Computed values

amorphous HfO2 with 6.7 OH per nm², carrying the product of O-H* + MoO2Br2 → O-MoO2Br* + HBr, reaction MoO2Br* + H2 → MoHOBr(OH)*, 1.19 nm² cell, gas at 10 Pa | transition-state theory on ωB97M-V//r2SCAN+rVV10 (remark: not checked against measurements; one patch of a glass that a learned potential made; the product can fall back, so it assumes a further step that takes 1 s; with estimated vibrations) | log10 of the net rate per site in s⁻¹, ignoring competing reactions (150 °C): -16.5 | log10 of the net rate per site in s⁻¹, ignoring competing reactions (250 °C): -15.6 | log10 of the net rate per site in s⁻¹, ignoring competing reactions (350 °C): -15.1 | log10 of the net rate per site in s⁻¹, ignoring competing reactions (450 °C): -14.7